{"formula": "monoclinic ordered Ba0.75Sr0.25MgF4", "sg": "Cm, No. 8", "xc": "r²SCAN", "isochoric specific heat at 298 K [J/(g K)]": 0.573}
{"formula": "trigonal CaO6SiTe", "sg": "P312, No. 149", "xc": "r²SCAN", "electronic permittivity": 3.22, "ionic permittivity": 5.65, "refractive index": 1.79, "birefringence": 0.155, "reflectance below the gap": 0.081, "electronic polarisability [Å³ per formula unit]": 10.8}
{"formula": "Pm2O3", "sg": "C2/m", "xc": "r²SCAN", "static dielectric constant": 26.6}
{"formula": "tetragonal CaGe2Ru2", "sg": "I4/mmm, No. 139", "xc": "r²SCAN", "plasma energy [eV]": 3.0, "root mean square Fermi speed [×10⁶ m/s]": 0.43, "coupling weighted logarithmic mean phonon energy [meV]": 16, "coupling weighted root mean square phonon energy [meV]": 20, "lambda times mean square phonon energy [meV²]": 78, "phonon energy below which half of lambda lies [meV]": 16}